formula  symmetry  system  theory  remark  result
PtCuAl4  Cmme  (110) surface, 4.4 Å film  PET-MAD-S 1.6 (machine-learned potential)  -  surface energy σ 1.27 J/m^2
CdS$_{3}$Se$_{3}$Zn$_{5}$  Cm  -  PET-OMAD-S (machine-learned potential)  -  volume per atom 21.6 Å3/atom
C15 Al$_{2}$Sc  Fd$\bar{3}$m  neutral point defect $\mathrm{Al_{Sc}}$, 24-atom cell, Sc-rich  revTPSS  doubtful: it includes the strain energy of another functional's geometry  defect formation energy 2.52 eV
Ta2S5  Pmmn  -  DFT (PBEsol)  -  unit-cell parameter a 4.612 Å; cell parameter along the b axis 14.91 Å; lattice constant c 5.194 Å; density 4.855 g/cm3; mean nearest-neighbour distance 2.264 Å; smallest interatomic separation 2.154 Å